According to r²SCAN, Mg2SnSiP4 in I-4, no. 82 (calculated at 300 K) has a lattice thermal conductivity κL in the a direction of 17 W m⁻¹ K⁻¹, a lattice thermal conductivity along the b axis of 17 W m⁻¹ K⁻¹ and a lattice thermal conductivity along the c axis of 17 W m⁻¹ K⁻¹. At the r2SCAN with spin–orbit coupling level, holes in LiB6C in Amm2, no. 38 shows a thermopower at 600 K for a doping level of 1e+18 cm⁻³ of 630 μV K⁻¹, a thermopower at 600 K for a doping level of 1e+19 cm⁻³ of 433 μV K⁻¹, a thermopower at 600 K for a doping level of 1e+20 cm⁻³ of 245 μV K⁻¹ and a thermopower at 600 K for a doping level of 1e+21 cm⁻³ of 113 μV K⁻¹. According to HSE06 with spin–orbit coupling, electrons in NbS3-I in P-1 has a maximum power factor divided by relaxation time at room temperature with a Seebeck coefficient magnitude of at least 100 μV/K of 8.2 ×10¹⁰ W/(m K² s). At the HSE06 level, Ag2ZnAlF7 weberite shows an optical permittivity ε_opt of 2.38, an optical index n of 1.54, a birefringence of 0.006, a sub-bandgap reflectance of 0.045 and an electronic contribution to the polarizability of 10.4 Å³ per formula unit.